Computed values

Calculations on the (112̄0) surface of hexagonal calcium zinc oxysulfide [P6₃mc, hexagonal] (9.3 Å film) with GGA-PBEsol yield an EA of 2.34 eV.

With GGA-PBEsol, we obtain for the (101̄0) surface of rhombohedral CdSn₃Se₄ [R3̄m, rhombohedral] (6.0 Å film) an EA of 4.68 eV.

With SCAN+rVV10, we obtain for the (112̄0) surface of rhombohedral SrLaAsS [R3m, rhombohedral] (6.5 Å film) an EA of 2.94 eV.

Calculations on the (001) surface of YFO orthoferrite (7.7 Å film) with r²SCAN (remark: doubtful) yield an EA of 3.92 eV.

Calculations on the (010) surface of Y4N2Te3 [C2/m] (4.0 Å film) with GGA-PBEsol yield an EA of 3.38 eV.

Calculations on the (100) surface of tetragonal BaAgBi [P4/nmm, tetragonal] (5.0 Å film) with HISS+SOC yield an EA of 2.48 eV.

Calculations on the (001) surface of monoclinic Cs₂MoO₂S₂ [C2/c, monoclinic] (13.1 Å film) with rSCAN yield an EA of 3.04 eV.

Calculations on the (11-20) surface of Na2ScO6I [R-3] (11.0 Å film) with HISS yield an EA of 4.70 eV.

With HISS+SOC, we obtain for a sheet of SnPtS3Se [Cm] (3 layers) (remark: doubtful) an EA of 4.97 eV.

With HLE16, we obtain for the (010) surface of monoclinic K₂BeO₂ [P2₁/c, monoclinic] (8.6 Å film) an EA of 1.57 eV.

Calculations on the (001) surface of TiMnO4 [P2/c] (4.9 Å film) with HSE (remark: not the ground state) yield an EA of 5.63 eV.

Calculations on the (112̄0) surface of rhombohedral CdAlSbS [R3m, rhombohedral] (10.6 Å film) with HSE yield an EA of 3.71 eV.